Calculated properties

r2SCAN gives Ga-site In (8-fold site) in SrLaGa2 in P-1, triclinic (1-in-16 replacement) a density of states within about 0.4 eV of the Fermi level of 0.709 states/eV per atom. AM05 gives Sc2CuAuGa2 in Pmc21 a density of states within about 0.4 eV of the Fermi level of 0.575 states/eV per atom. r2SCAN predicts that the (001) surface of TaW3Si8 in C2/m (4.0 Å film) has a surface energy of 2.4 J/m². HSE06 gives Ti-site vanadium in Ti6Ir7Al16 in Fm-3m, cubic (1-in-6 replacement) a density of states within about 0.4 eV of the Fermi level of 0.292 states/eV per atom. HSE06 gives Ag-site Li in AgAl7 in Fm-3m, cubic (1-in-4 replacement) a density of states within about 0.4 eV of the Fermi level of 0.313 states/eV per atom. PBEsol predicts that Te-site I in Ga4SnSb2Te in I-42m, tetragonal (1-in-4 replacement) (remark: doubtful) has a substitution energy of 0.6 eV. r2SCAN gives a neutral Pt vacancy (9-fold site) in CaPt3P in C2/m, monoclinic (30-atom host supercell) a mean outward shift of the defect site's first shell of neighbours of -0.074 Å and a largest shift of a host atom of 0.115 Å. LDA predicts that Ni-site Co in RuPt2NiAl4 in I4/mmm, tetragonal (1-in-4 replacement) has a density of states within about 0.4 eV of the Fermi level of 0.347 states/eV per atom. r2SCAN+D3(BJ) predicts that a sheet of NiTa2S6 in C2/m (2 layers) has a cleavage energy of 0.4 J/m². SevenNet-0 (machine-learned potential) gives BaYNO in Pca2_1, orthorhombic an energy of formation of -2.0 eV per atom. HSE06 gives a (110)-oriented TaRh5Ga4 surface in P4/mmm, tetragonal (8.3 Å thick) a work function of 4.7 eV. LDA gives a neutral Al vacancy (site 3 of 4) in In2Al4P5As in P3m1 (48-atom cell, from the pure elements) (remark: doubtful: it includes the strain energy of another functional's geometry) a defect formation energy of 4.7 eV. WC gives the (10-10) surface of YAgAl in P-62m (12.4 Å film) a density of states within about 0.2 eV of the Fermi level of 0.719 states/eV per atom. HSE06 gives Ga-site Zn in In3GaAl4P8 in P3m1, trigonal (1-in-4 replacement) (remark: doubtful: it includes the strain energy of another functional's geometry) a substitution energy of 1.3 eV. PBEsol gives Ge-site Ga (site 6 of 7) in Ge7S2Se2Te3 in Cm, monoclinic (1-in-28 replacement) a substitution energy of 0.0 eV. r2SCAN+SOC predicts that HfRu2Si2 in I4/mmm, tetragonal has a density of states within about 0.4 eV of the Fermi level of 0.357 states/eV per atom. HSE06 gives Hf substituting for V in V4Co5Sb5 in I-4 (1 in 8) a calculated widest gap near the Fermi level of 1.211 eV and a calculated gap between filled and empty levels of 0.000 eV. HISS gives ZrTe2 in C2/m a density of states within about 0.4 eV of the Fermi level of 0.113 states/eV per atom. PET-OMAD-S+D3(BJ) (machine-learned potential) gives Sb4S2SeTe3 in Cm, monoclinic (remark: without LO-TO splitting) a top optical phonon of 225 cm⁻¹. r2SCAN+D3(BJ)-ATM predicts that a neutral Se vacancy (site 1 of 2) in InGa3Te2Se2 in R3m (32-atom cell) has a calculated widest gap near the Fermi level of 0.730 eV and a calculated gap between filled and empty levels of 0.730 eV. PBEsol predicts that Li2MgZnN2 in R3m, rhombohedral has an elastic Debye temperature of 742.0 K. HISS predicts that a neutral S vacancy (next to 2 Sn and 1 Ti) in TiSnTaS6 in Cm, monoclinic (27-atom host supercell) has a density of states within about 0.4 eV of the Fermi level of 0.184 states/eV per atom. optB88-vdW predicts that a neutral Au vacancy (8-fold site) in Sr2Au3Ga4Bi in P-4m2, tetragonal (30-atom host supercell) has a density of states within about 0.4 eV of the Fermi level of 0.370 states/eV per atom. r2SCAN+rVV10 predicts that a (11-20)-oriented CoCu5Al surface in R3m, rhombohedral (6.4 Å thick) has a density of states within about 0.2 eV of the Fermi level of 0.384 states/eV per atom, a spin polarisation near the Fermi level of -17.59 % and a largest spin moment on one atom of 2.096 μB.